## Pt₄TiS₃Se₇ in No. 156, P_S (site 1 of 3), 1 in 9
r2SCAN+D3(BJ) results
ΔE_sub: 0.50 eV

## La₄MgN in No. 2, C_N, 1 in 6
DFT-LDA results
remark: doubtful: it includes the strain energy of another functional's geometry
ΔE_sub: 3.25 eV